Calculated properties

formula, symmetry, system, theory, remark, result
rhombohedral PbSnI6, "R3, #146", uniaxial strain ε = -0.8% along [11-20], rev-vdW-DF2, -, average volume per atom 41.2 A^3/atom
hexagonal Mo3ReS8, "P-6m2, #187", -, GFN1-xTB (tight binding), doubtful: it relaxed to a cell whose proportions differ from the given one's by over 8%, elastic constant C33 78.85 GPa; elastic constant C44 5.10 GPa; ν (Hill average) 0.343
cubic Sr2HfSnO6, "Fm-3m, #225", -, PBEsol, -, average volume per atom 13.6 A^3/atom
rhombohedral Cu3TeS3Cl, "R3m, #160", -0.8% biaxial strain parallel to (10-10), r2SCAN0, -, theoretical bandgap 2.57 eV
HfPtSi, F-43m, -, LDA, without LO-TO splitting, top zone-centre optical mode 271 cm^-1
rhombohedral AlInN2, "R-3m, #166", -, PET-OMAD-S+D3(BJ) (machine-learned potential), -, average volume per atom 10.1 A^3/atom
orthorhombic In2GaAlSb4, "Fmm2, #42", -1.5% biaxial strain parallel to (001), MACE-MPA-0+D3(BJ) (machine-learned potential), -, strain energy per atom 2.463 meV/atom; average in-plane stress (tensile positive) -0.840 GPa
SiGe7, P-43m, +2% biaxial strain in the (110) plane, AM05, -, average volume per atom 23.7 A^3/atom